| Compound | Space group | System | Theory | Result |
|---|---|---|---|---|
| intermetallic Hf4FeZn3 | P4/mmm | - | DFT (r2SCAN) | density of states within about 0.4 eV of the Fermi level 0.458 states/eV per atom; spin polarisation near the Fermi level 13.13 %; largest spin moment on one atom 1.469 μB |
| intermetallic AgCu2Al | P4mm | neutral point defect V_Cu (9-fold site), supercell size: 32 atoms | BEEF-vdW | density of states within about 0.4 eV of the Fermi level 0.274 states/eV per atom |